## gaseous FeCp(SiH3)(CO)2⁻, doublet, anion of: dicarbonyl(cyclopentadienyl)(silyl)iron
ωB97X-D3(BJ) results
Hirshfeld spin on the silyl ligand: -0.04
minimum stockholder (Hirshfeld) spin population summed over C and O of one carbonyl ligand: -0.04
maximum Hirshfeld spin population on a single CO ligand: 0.05

## gaseous RuCp(SiH3)(CO)2⁺, doublet, cation of: dicarbonyl(cyclopentadienyl)(silyl)ruthenium
ωB97X-D3(BJ) results
Hirshfeld spin on the silyl ligand: 0.02
ρ$_{spin}$ per CO ligand (Hirshfeld): 0.09

## gaseous FeCp(SiH3)(CO)2⁺, doublet, cation of: dicarbonyl(cyclopentadienyl)(silyl)iron
ωB97X-D3(BJ) results
Hirshfeld spin on the silyl ligand: -0.04
ρ$_{spin}$ per CO ligand (Hirshfeld): 0.03